Calculated properties

HSE06 on r2SCAN geometries gives an O atom (bonded to 2 In and 1 Ga; 3.79 Å from the defect) at interstitial H (charge -1; as H on metal; nearest metals In at 1.8 Å, Ga at 3.0 Å, Ga at 3.0 Å, In at 3.0 Å and Zn at 3.1 Å) in a-InGaZnO4 (low density, 4.75 g/cc) (remark: such values missed their lab check; a learned potential made the glass; usually not the lowest form at this charge) a ¹⁷O C_Q of 4.75 MHz.